Simulation summary

crystal; functional; remark; forward barrier on the proposed reaction coordinate, measured from the adsorbed reactant [eV]; energy of the highest point on the proposed path relative to the gas-phase reactant [eV]
reaction Mo(CH2CHCH2)Cp(CO)2* → MoCp(CO)2* + CH2CHCH2* on Mo(321); optB88-vdW//rev-vdW-DF2; "the same calculation in rev-vdW-DF2 missed its lab check; the barrier may be far too high, as the path may not begin at the reactant's lowest pose; no saddle was found on the path"; 0.73; -4.45